First-principles data

- N-for-Si substitution near the SiO<sub>2</sub>/Si(001) interface, depth 2.9 Å in Si (interface 2), site coordinated by 4 Si: HSE06 hybrid DFT (remark: one site in one model; shallow levels aren't counted) thermodynamically stable charge state with the Fermi level at the Si valence band maximum 1 e, thermodynamically stable charge state for E<sub>F</sub> at the Si CBM -1 e